First-principles data

Task: estimate the r2SCAN+rVV10 result for a 5-atom Zn nanocluster on Mo(110) with O occupying threefold hollows in a (2×1) superstructure at 50% of a monolayer (lowest-energy flat-lying configuration) (remark: the flat form isn't level).
Answer: shortest Zn-Zn distance within the cluster 2.51 Å, shortest distance to a surface O atom 2.21 Å, net Bader charge on the cluster 0.78 e, net Hirshfeld spin moment on the cluster 0.0 μB and adhesion energy against the free cluster frozen in this shape (positive if bound) 6.01 eV

Task: estimate the r2SCAN+rVV10 result for a 4-atom Zn cluster on α-cristobalite SiO2(101) with 2.4 OSiMe3 and 2.4 OH per nm² (lowest heaped or upright form).
Answer: shortest Zn-Zn distance within the cluster 2.59 Å, shortest distance to a surface H atom 2.86 Å, net Bader charge on the cluster 0.09 e, net Hirshfeld spin moment on the cluster 0.0 μB and adhesion energy against the free cluster frozen in this shape (positive if bound) 0.36 eV

Task: estimate the DFT (PBEsol) result for a 2-atom Zn cluster on θ-TaN(0001), with a full layer of NH in the places of the next N (lowest flat-lying form) (remark: an idealized termination).
Answer: shortest Zn-Zn distance within the cluster 2.84 Å, shortest distance to a surface H atom 2.51 Å, net Bader charge on the cluster 0.04 e, net Hirshfeld spin moment on the cluster 0.0 μB and adhesion energy against the free cluster frozen in this shape (positive if bound) 0.28 eV